DFT results

harmonic transition-state theory on RPBE//rev-vdW-DF2 run on breakdown of HCOOH* into HCO* and OH* on an Mo(110) surface carrying a preadsorbed Br layer of 5.3 atoms per nm², 1.12 nm² cell (remark: the layer rearranges into a higher form than its reference, and a lower one may exist) finished: log10 of the backward rate constant in s⁻¹ (300 °C, per site at unit coverages) = -0.6
harmonic transition-state theory on RPBE//rev-vdW-DF2 run on the reaction TaCl5* + AlH3* → AlH3Cl* + TaCl4* on Al-terminated Al3Ta(110) (remark: the program warned about an electronic state) finished: log10 of the backward rate constant in s⁻¹ (300 °C, per site at unit coverages) = -0.5
harmonic transition-state theory on RPBE//rev-vdW-DF2 run on the reaction cyclo[CH2CH2CH2CH2CH2CH2CH2CH2]* → cyclo[CH2CH2CH2CH2CH2CH2CH2CH]* + H* on Ir(111) finished: log10 of the backward rate constant in s⁻¹ (300 °C, per site at unit coverages) = 6.6, log10 of the reaction probability per collision from the gas (300 °C) = -15.5
harmonic transition-state theory on RPBE//rev-vdW-DF2 run on the reaction MoBr* → Mo* + Br* on Si-terminated tetragonal MoSi2(112) precovered with 12.1 O per nm², 1.24 nm² cell (remark: the surface itself rearranges; the layer rearranges into a higher form than its reference, and a lower one may exist; an adsorbed atom has sunk below the surface; the layer has a lower arrangement that the search missed; may include a further rebuilding of the surface) finished: log10 of the backward rate constant in s⁻¹ (300 °C, per site at unit coverages) = 7.5
harmonic transition-state theory on rev-vdW-DF2 run on reaction Cu(cod)* → Cu(cyclo[CCH2CH2CHCHCH2CH2CH])* + H* on Al-terminated θ-CuAl2(001), cod: 1,5-cyclooctadiene (remark: this method missed its lab check on barriers; the surface itself rearranges) finished: log10 of the backward rate constant in s⁻¹ (300 °C, per site at unit coverages) = 6.4
harmonic transition-state theory on r²SCAN+rVV10//rev-vdW-DF2 run on elementary step Mo(NH)Cl4* + H* → Mo(NH)Cl3* + HCl* on β-Mo2N(001) with mixed Mo/N termination (remark: the same calculation in rev-vdW-DF2 missed its lab check on barriers; the program warned about an electronic state; close to its periodic image, so may depend on the cell's size; only an estimate, as no saddle converged) finished: log10 of the backward rate constant in s⁻¹ (300 °C, per site at unit coverages) = -2.9
harmonic transition-state theory on optB88-vdW//rev-vdW-DF2 run on the reaction Ti(CH3CH(CH3)O)2* + H* → Ti(CH3CH(CH3)O)* + CH3CH(CH3)OH* on Si-terminated C49-TiSi2(021) (axes a < c < b) (remark: the same calculation in rev-vdW-DF2 missed its lab check on barriers; only an estimate, as no saddle converged) finished: log10 of the backward rate constant in s⁻¹ (300 °C, per site at unit coverages) = 10.2
harmonic transition-state theory on optB88-vdW//rev-vdW-DF2 run on the reaction NH2* → NH* + H* on Ru(0001) precovered with 5.9 NH per nm², 1.02 nm² cell (remark: the same calculation in rev-vdW-DF2 missed its lab check on clean surfaces' barriers; counts from the reactant's rearranged layer) finished: log10 of the backward rate constant in s⁻¹ (300 °C, per site at unit coverages) = 1.9
harmonic transition-state theory on r²SCAN+rVV10//rev-vdW-DF2 run on SiHOC(CH3)(CHC(CH3)(O))* → acac* + SiH* on Rh(211), acac: acetylacetonate (remark: the same calculation in rev-vdW-DF2 missed its lab check on barriers; the slab's lower magnetic state isn't used) finished: log10 of the backward rate constant in s⁻¹ (300 °C, per site at unit coverages) = 5.2
harmonic transition-state theory on RPBE//rev-vdW-DF2 run on the reaction Al(CH3)2Cl2* + CoCl* → Al(CH3)Cl2* + Co(CH3)Cl* on Al/Co-terminated CoAl(110) (remark: further bonds break past the saddle) finished: log10 of the backward rate constant in s⁻¹ (300 °C, per site at unit coverages) = 9.4
harmonic transition-state theory on optB88-vdW//rev-vdW-DF2 run on SiH2I2_ad → SiHI2_ad + H_ad on δ-Ni2Si (100) (Ni-terminated, axes b < a < c) (remark: the same calculation in rev-vdW-DF2 missed its lab check on barriers; it probably has a faster way to split) finished: log10 of the backward rate constant in s⁻¹ (300 °C, per site at unit coverages) = 9.1, log10 of the reaction probability per collision from the gas (300 °C) = 0.0